Simulation summary

a freestanding (101)-oriented tetragonal HfO2 (P42/nmc) thin film with a thickness of 6 cation layers (indexed on a 3.6 × 3.6 × 5.2 Å cell, bare, doped with 1 La for Hf and 1 F for O per 45 Å² cell, dopants in the middle layers) was studied in r²SCAN+rVV10 (remark: not checked against measurements; the doped film is only metastable), where its shortest lanthanum–fluorine distance equals 3.87 angstrom and its avg. bond-vector change (far from dopants) equals 0.14 angstrom.